## indium gallium oxide (amorphous, 1 In per 5 Ga), Ga atom (bonded to 4 O; 2.99 Å from the defect) at an O vacancy (charge +2; the missing O was bonded to 3 Ga; nearest metals Ga at 2.1 Å, Ga at 2.4 Å, Ga at 3.0 Å, Ga at 3.1 Å and Ga at 3.6 Å)
LAK on r2SCAN geometries results
remark: such values missed their lab check; a learned potential made the glass; includes a lasting rearrangement of the glass
C_Q(⁷¹Ga): -34.2 MHz

## gallium zinc oxide (amorphous, 5 Ga per 1 Zn), Ga atom (bonded to 4 O; 3.38 Å from the defect) at an O vacancy holding two H (charge +2; as one H on metal and a hydroxyl; the missing O was bonded to 2 Ga and 1 Zn; nearest metals Ga at 1.8 Å, Ga at 2.1 Å, Zn at 2.5 Å, Ga at 2.9 Å and Ga at 3.1 Å)
DFT-r2SCAN results
remark: such values missed their lab check; a learned potential made the glass; the sign means little, as η is near 1
C_Q(⁷¹Ga): -29.7 MHz
electric field gradient asymmetry parameter: 0.92

## gallium zinc oxide (amorphous, 2 Ga per 1 Zn), Ga atom (bonded to 4 O at 1.83 to 1.92 Å), defect-free quenched configuration #5
r2SCAN with semicore states results
remark: such values missed their lab check; a learned potential made the glass
C_Q(⁷¹Ga): -26.1 MHz